[r²SCAN ΔSCF on r²SCAN+rVV10 geometries] surface-fluorinated (-111)-oriented monoclinic HfO₂ (fluorine areal density 18.3 nm⁻²), surface Hf atom (bonded to 3 O and 4 F, and to O of the adsorbate; 2.2 Å below the adsorbate-free surface's top heavy atom) beside intact adsorbed W(CO)6, adsorption density 0.76 nm⁻² (remark: its lab check passed, but had no case like this; the surface is metastable, as it has a lower form; its calibration, in a metal, may not carry over; a bond of the surface opens; less sure, as electrons probably drifted into a level that the hole pulls down; less sure for a transition metal in a compound): Hf 4f7/2 BE (vs. E_vac of the adsorbate-free surface, one-point calibration to experiment) = 24.70 eV